Formula; Space group; System; Method; Remark; Result
GdSn3; P4/mmm; uniaxial [110] strain of -0.5%; DFT-PBEsol; -; "lattice constant a 4.636 Å; lattice constant c 4.660 Å; density 8.511 g/cm³; mean distance to the nearest neighbour 3.271 Å; shortest distance from Gd to its first shell of neighbours 3.271 Å; longest distance from Gd to its first shell of neighbours 3.287 Å"
Sr3SnSe; Pm-3m; -; vdW-DF2; -; "longitudinal speed of sound in a polycrystal 3.514 km/s; transverse speed of sound in a polycrystal 2.003 km/s; elastic Debye temperature 191.2 K"
HfZr2TaSe8; P2/m; uniaxial [100] strain of +2.4%; r²SCAN+D3(BJ); -; calculated band gap 0.00 eV
CdPb4S4Se; R3m; uniaxial [11-20] strain of +1.5%; DFT (r2SCAN); doubtful; mean electron effective mass 0.19 electron masses